Q: What does HSE06 give for CuCd2GaSe4 [I-4]?
A: The cell volume per atom is 25.4 Å³ per atom.

Q: What does BEEF-vdW give for BaMgAu2 [R-3m, no. 166]?
A: The calculated band-gap energy is 0.00 eV.

Q: What does OFR2 give for SrPbFeBiO6 [F-43m, no. 216] (remark: not the ground state)?
A: The cell volume per atom is 13.5 Å³ per atom.

Task: estimate the MS-PBEl result for IrRu3 [P6_3/mmc, no. 194].
Answer: cell volume per atom 13.5 Å³ per atom

Task: estimate the PBEsol result for Rb2SeCl4Br2 [I4/mmm, no. 139].
Answer: static k value 9.0

Q: What does r2SCAN give for Pd2Ga3 [P-3m1] (remark: without LO-TO splitting)?
A: The top zone-centre optical mode is 218 cm-1.

Task: estimate the r2SCAN result for Rh2PtAl3 [P4/mmm].
Answer: density of electronic states g(E) within roughly 0.4 eV on either side of the Fermi level 0.403 states/eV per atom and highest Gamma-point phonon wavenumber of the calculated cell 361.6 cm-1

Q: What does r2SCAN give for Na2HfCl2Br4 [C2/m, no. 12]?
A: The heat of formation is -1.91 eV per atom.